rhombohedral InScTe3 (R3m)
functional: r2SCAN+rVV10
heat of formation: -0.92 eV per atom

rhombohedral Ti2HfC2 (R-3m)
functional: r2SCAN
cell volume per atom: 13.2 Å3/atom

BiRuSb14Te24 (Cm)
functional: r2SCAN+rVV10
mass per unit volume: 6.55 g/cm^3
energy relative to competing phases: 30 meV atom⁻¹
cohesive energy per atom: 2.84 eV per atom
electronic density of states at the Fermi level N(E_F): 0.23 per eV per atom

tetragonal Bi4Sr10O3 (I4/mmm)
functional: r2SCAN+rVV10
mass per unit volume: 5.94 g/cm^3
energy relative to competing phases: 78 meV atom⁻¹
cohesive energy per atom: 3.96 eV per atom
electronic density of states at the Fermi level N(E_F): 0.37 per eV per atom

PbPdO2 (Imma)
functional: r2SCAN
magnetic moment per atom: 0.00 μB/atom

orthorhombic NiTaB(111) surface (Cmcm), spin polarisation off
functional: r2SCAN
vacuum work function: 4.63 eV

monoclinic Ga5CuTe8 (C2)
functional: r2SCAN+rVV10
cell volume per atom: 29.7 Å3/atom

Cs3Fe2F9 (P63/mmc)
functional: r2SCAN+U
heat of formation: -2.89 eV per atom

FeAg24Sn7 (Imm2), dilute Fe solute
functional: LDA
remark: with the Fe on Ag
dissolution energy of the dopant: 1.36 eV
dopant solution enthalpy ΔH_sol at the solid solubility limit: 1.37 eV
volume change per dopant atom: -5.7 Å3
solute-vacancy binding energy: 0.02 eV

cubic OsTcNb2(331) surface (Fm-3m)
functional: r2SCAN
specific surface energy: 2.76 J/m^2

cubic BeHg3Te4 (P-43m)
functional: r2SCAN+rVV10
mass per unit volume: 7.46 g/cm^3
energy relative to competing phases: 28 meV atom⁻¹
cohesive energy per atom: 2.22 eV per atom

tetragonal AuPdHf4 (P4/mmm)
functional: r2SCAN
heat of formation: -0.49 eV per atom

Rb2TiTe3O12 (R-3m)
functional: r2SCAN
bulk modulus B_0: 126 GPa

monoclinic H3O7UV (P21/c)
functional: HSE06
calculated bandgap energy: 3.92 eV

ZnIn2SnSb4 (I-42m), (103) surface
functional: r2SCAN+rVV10
specific surface energy: 0.67 J/m^2

orthorhombic YLaO3 (Pnma), Zn at an interstitial site (Zn_{i})
functional: r2SCAN, against HSE06's band edges
donor energy level below the bottom of the conduction band: 2.12 eV
defect acceptor level above the valence band edge: 4.67 eV
ionization energy of the deepest defect level, measured from the nearer band edge: 2.12 eV

orthorhombic FeKF3 (Cmmm)
functional: r2SCAN+U
heat of formation: -2.78 eV per atom

GeSiO4 (P3121)
functional: r2SCAN
remark: with most of the surface rearranged
elongation of the Wulff polyhedron: 1
degree of flatness of the equilibrium particle shape: 1.096
mean surface energy of the equilibrium morphology: 1.02 J/m^2
formation energy E_f of 5 nm NPs: -2.255 eV per atom

tetragonal Pt2Fe (I4/mmm)
functional: r2SCAN
shear elastic modulus: 85 GPa
Young's modulus: 228 GPa

orthorhombic InZnBa (Pnma)
functional: r2SCAN
shear elastic modulus: 16 GPa
Young's modulus: 41 GPa

BiSbS3 (Pnma)
functional: DD-RSH-CAM with spin-orbit coupling
calculated bandgap energy: 1.60 eV

monoclinic NaTiO5As(100) surface (P21/c)
functional: r2SCAN+rVV10
specific surface energy: 0.77 J/m^2

orthorhombic IrSr3 (Cmcm)
functional: optB86b-vdW
heat of formation: -0.19 eV per atom

orthorhombic ordered Sn0.5Ge0.5O2 (Cmmm)
functional: G0W0 from r2SCAN
calculated G₀W₀ quasiparticle band gap: 3.55 eV

half-Heusler PtScSb (F-43m)
functional: HSE06 with spin-orbit coupling where it matters, at 300 K
hole density-of-states effective mass (HSE06): 0.52 m_e

ZrGa2 (Cmmm)
functional: r2SCAN
heat of formation: -0.62 eV per atom

rhombohedral Ga4La3(4-3-11) surface (R-3)
functional: r2SCAN
specific surface energy: 0.87 J/m^2

Hf15Ti16MnAl16 (P-3m1)
functional: r2SCAN
shear elastic modulus: 76 GPa
Young's modulus: 186 GPa

orthorhombic AlMgSc3 (Cmcm)
functional: r2SCAN+rVV10
heat of formation: -0.23 eV per atom

Ba5Nb2O10 (Cmc21), (100) surface
functional: r2SCAN
specific surface energy: 0.67 J/m^2

orthorhombic CdZr3O(021) surface (Cmcm)
functional: r2SCAN
vacuum work function: 4.08 eV

trigonal Zn2BaAs2 (P-3m1)
functional: r2SCAN
magnetic moment per atom: 0.00 μB/atom